Computed values

At the r2SCAN level, nickel on the rhodium site (Ni_Rh) (site 1 of 2) in PdRh4V5 [P4/mmm] (25% Ni) shows a lattice parameter a of 2.674 Å, a cell parameter along the c axis of 18.45 Å, an average distance from the dopant site to its 12 nearest neighbors of 2.603 Å and an atomic volume change ΔΩ/Ω0 of -2.314 %.
At the rev-vdW-DF2 level, the (100) surface of La2Rh2Pd [P4/mbm] (11.0 Å film) shows a workfunction of 3.35 eV.
According to PBEsol, Sn8IrLa2 [Cmmm] has an average DOS within approximately ±0.4 eV of the Fermi level of 0.436 states/eV per atom.
At the HSE06 level, Mo2VTiN4 (11-20) [P3m1] (5.6 Å film) shows a calculated band gap of 0.00 eV.
According to PBEsol, Zn3ScMg [Cmcm] has an incompressibility of 73 GPa.
At the r2SCAN level, Zn3Zr (0001) [P63/mmc] (4.3 Å film) shows a workfunction of 4.41 eV.
According to LDA, a (101)-cut slab of TaAs2 (about 10 Å thick) has an average DOS within approximately ±0.2 eV of the Fermi level of 0.488 states/eV per atom.
According to optB88-vdW, P substituting for S (site 6 of 7) in GeSb4S7 [P21/m] (1 in 28) (remark: doubtful: the moment doesn't fit the electron count, so bands are partly filled on this k-mesh) has a calculated largest gap near EF of 0.769 eV and a calculated HOMO-LUMO gap of 0.000 eV.
At the PET-OMat-S (machine-learned potential) level, hafnium on the molybdenum site (Hf_Mo) in CrMoV2 [Fm-3m] (1 in 8) shows a substitution energy E_sub of 1.14 eV.
At the PBEsol level, K2H2SSe [P-1] shows a strong-absorption edge at α = 10 × 10⁴ cm⁻¹ of 3.984 eV, an optical reflectivity at a wavelength of 589 nm of 10.80 %, a refractive index at 589 nm of 1.979, an extinction coefficient at 589 nm of 0.000, a refractive index at 193 nm of 1.945 and an extinction coefficient at 193 nm of 0.776.
According to PBEsol+D3, a neutral Zn-on-Te antisite (site 5 of 6) in Cd4HgZnTe6 [Cm] (36-atom cell) has a calculated largest gap near EF of 0.460 eV and a calculated HOMO-LUMO gap of 0.460 eV.
At the HSE06 level, GaZn2Au (110) [P4/mmm] (9.8 Å film) shows an average DOS within approximately ±0.2 eV of the Fermi level of 0.207 states/eV per atom.
According to PET-OMat-S (machine-learned potential), the (110) surface of MgSc2In [Pmmm] (5.2 Å film) has a surface energy γ of 1.02 J/m2.
According to r2SCAN+SOC, neutral antisite calcium on the gold sublattice (Ca_Au) in ordered Sr0.25Ca0.75Au [P4/mmm] (32-atom cell, from the pure elements) (remark: doubtful: it includes the strain energy of another functional's geometry) has a formation enthalpy of 1.89 eV.
At the PBEsol level, the (100) surface of K2PdTe2 [Immm] (6.0 Å film) (remark: doubtful) shows a workfunction of 3.56 eV.
At the r2SCAN+SOC level, Bi substituting for Te in Ba2AgCuTe2F2 [P-4m2] (1 in 8) shows a calculated largest gap near EF of 1.264 eV and a calculated HOMO-LUMO gap of 0.000 eV.